Na2AgAsSe4 in I-4, tetragonal | r2SCAN+rVV10 shifted to the HSE06 gap | refractive index in the long-wavelength limit 2.60 | ε_inf 6.75 | refractive index n (λ = 589 nm) 3.45 | long-wavelength birefringence 0.224 | 589 nm birefringence 0.734 | energy at which direct absorption first reaches 1 per micrometre 1.42 eV
BaGeTeO6 in P312, trigonal | r2SCAN shifted to the HSE06 gap | refractive index in the long-wavelength limit 1.79 | ε_inf 3.20 | refractive index n (λ = 589 nm) 1.81 | long-wavelength birefringence 0.023 | 589 nm birefringence 0.025 | Abbe number 48
CuSO4 in P-1 | r2SCAN shifted to the HSE06 gap | refractive index in the long-wavelength limit 1.72 | ε_inf 2.96 | refractive index n (λ = 589 nm) 1.76 | long-wavelength birefringence 0.147 | 589 nm birefringence 0.178 | Abbe number 25 [experimental value: CuSO4 (orthorhombic): refractive index = 1.739 (single value listed)]
K2ZnSe2 in Ibam, orthorhombic | r2SCAN+rVV10 shifted to the HSE06 gap | refractive index in the long-wavelength limit 2.06 | ε_inf 4.24 | refractive index n (λ = 589 nm) 2.15 | long-wavelength birefringence 0.084 | 589 nm birefringence 0.096 | Abbe number 15
Sr3B2S6 in C2/c | r2SCAN shifted to the HSE06 gap | refractive index in the long-wavelength limit 2.09 | ε_inf 4.35 | refractive index n (λ = 589 nm) 2.16 | long-wavelength birefringence 0.178 | 589 nm birefringence 0.204 | Abbe number 21
LaInS3 in P21/m, monoclinic | r2SCAN shifted to the HSE06 gap | refractive index in the long-wavelength limit 2.62 | ε_inf 6.86 | refractive index n (λ = 589 nm) 2.84 | long-wavelength birefringence 0.092 | 589 nm birefringence 0.142 | energy at which direct absorption first reaches 1 per micrometre 2.36 eV
AlCrW2O8 in P2/c | r2SCAN+U shifted to the HSE06 gap | refractive index in the long-wavelength limit 2.44 | ε_inf 5.93 | refractive index n (λ = 589 nm) 2.51 | long-wavelength birefringence 0.118 | 589 nm birefringence 0.309 | energy at which direct absorption first reaches 1 per micrometre 1.45 eV
Zn2AlAsO6 in C2/c, monoclinic | r2SCAN shifted to the HSE06 gap | refractive index in the long-wavelength limit 1.86 | ε_inf 3.45 | refractive index n (λ = 589 nm) 1.89 | long-wavelength birefringence 0.023 | 589 nm birefringence 0.024 | Abbe number 43
CsKTl2Te2 in P-3m1, trigonal | r2SCAN+rVV10 shifted to the HSE06 gap | refractive index in the long-wavelength limit 2.79 | ε_inf 7.76 | refractive index n (λ = 589 nm) 3.39 | long-wavelength birefringence 0.166 | 589 nm birefringence 0.242 | energy at which direct absorption first reaches 1 per micrometre 2.28 eV
Ca2Pd(PO4)2 in C2/m, monoclinic | r2SCAN shifted to the HSE06 gap | refractive index in the long-wavelength limit 1.73 | ε_inf 3.00 | refractive index n (λ = 589 nm) 1.76 | long-wavelength birefringence 0.108 | 589 nm birefringence 0.124 | Abbe number 39
Ac6TcO12 in R-3, rhombohedral | r2SCAN shifted to the HSE06 gap | refractive index in the long-wavelength limit 2.14 | ε_inf 4.57 | refractive index n (λ = 589 nm) 2.19 | long-wavelength birefringence 0.071 | 589 nm birefringence 0.065 | energy at which direct absorption first reaches 1 per micrometre 1.63 eV
Na3VSiO4(BO3) in P21/m, monoclinic | r2SCAN+U shifted to the HSE06 gap | refractive index in the long-wavelength limit 1.72 | ε_inf 2.96 | refractive index n (λ = 589 nm) 1.76 | long-wavelength birefringence 0.119 | 589 nm birefringence 0.131 | Abbe number 27
potassium trifluoroargentate(II) in Pnma, orthorhombic | r2SCAN shifted to the HSE06 gap | refractive index in the long-wavelength limit 2.13 | ε_inf 4.54 | refractive index n (λ = 589 nm) 2.68 | long-wavelength birefringence 0.455 | 589 nm birefringence 0.878 | energy at which direct absorption first reaches 1 per micrometre 2.29 eV
K3PaV2Se6 in C2/m, monoclinic | r2SCAN+rVV10 shifted to the HSE06 gap | refractive index in the long-wavelength limit 2.42 | ε_inf 5.87 | refractive index n (λ = 589 nm) 2.70 | long-wavelength birefringence 0.280 | 589 nm birefringence 0.515 | energy at which direct absorption first reaches 1 per micrometre 2.27 eV
NASICON-type CsHf2(PO4)3 | r2SCAN shifted to the HSE06 gap | refractive index in the long-wavelength limit 1.67 | ε_inf 2.79 | refractive index n (λ = 589 nm) 1.69 | long-wavelength birefringence 0.026 | 589 nm birefringence 0.027 | Abbe number 60
CsRbCa2Sb2 in P4mm, tetragonal | r2SCAN+rVV10 shifted to the HSE06 gap | refractive index in the long-wavelength limit 2.43 | ε_inf 5.89 | refractive index n (λ = 589 nm) 2.82 | long-wavelength birefringence 0.002 | 589 nm birefringence 0.028 | energy at which direct absorption first reaches 1 per micrometre 2.51 eV
Li6CdI8 in Fm-3m, cubic | r2SCAN+rVV10 shifted to the HSE06 gap | refractive index in the long-wavelength limit 2.05 | ε_inf 4.22 | refractive index n (λ = 589 nm) 2.12 | Abbe number 22 | energy at which direct absorption first reaches 1 per micrometre 3.40 eV | theoretical onset–gap separation (E_onset − E_gap) 0.15 eV
Fr2MnCl4 in I4/mmm, tetragonal | r2SCAN+U+rVV10 shifted to the HSE06 gap | refractive index in the long-wavelength limit 1.73 | ε_inf 2.99 | refractive index n (λ = 589 nm) 1.75 | long-wavelength birefringence 0.000 | 589 nm birefringence 0.001 | Abbe number 42
LiCdScBr6 in P-31c, trigonal | r2SCAN+rVV10 shifted to the HSE06 gap | refractive index in the long-wavelength limit 1.98 | ε_inf 3.91 | refractive index n (λ = 589 nm) 2.04 | long-wavelength birefringence 0.018 | 589 nm birefringence 0.020 | Abbe number 21
Na2Mn(NH2)4 in P21/c, monoclinic | r2SCAN shifted to the HSE06 gap | refractive index in the long-wavelength limit 1.66 | ε_inf 2.75 | refractive index n (λ = 589 nm) 1.69 | long-wavelength birefringence 0.034 | 589 nm birefringence 0.049 | Abbe number 23
Y3Ag4InS8 in R-3m, rhombohedral | r2SCAN+rVV10 shifted to the HSE06 gap | refractive index in the long-wavelength limit 2.77 | ε_inf 7.65 | refractive index n (λ = 589 nm) 2.96 | long-wavelength birefringence 0.108 | 589 nm birefringence 0.158 | energy at which direct absorption first reaches 1 per micrometre 1.40 eV
TlPb2LaSe4 in P2/m, monoclinic | r2SCAN shifted to the HSE06 gap+SOC | refractive index in the long-wavelength limit 3.52 | ε_inf 12.4 | refractive index n (λ = 589 nm) 4.24 | long-wavelength birefringence 0.081 | 589 nm birefringence 0.190 | energy at which direct absorption first reaches 1 per micrometre 0.97 eV
double perovskite Sr2InNbO6 in P21/c, monoclinic | r2SCAN shifted to the HSE06 gap | refractive index in the long-wavelength limit 2.02 | ε_inf 4.09 | refractive index n (λ = 589 nm) 2.07 | long-wavelength birefringence 0.008 | 589 nm birefringence 0.009 | Abbe number 32
Sr3AgF7 in Cmcm | r2SCAN shifted to the HSE06 gap | refractive index in the long-wavelength limit 1.50 | ε_inf 2.25 | refractive index n (λ = 589 nm) 1.51 | long-wavelength birefringence 0.009 | 589 nm birefringence 0.009 | Abbe number 72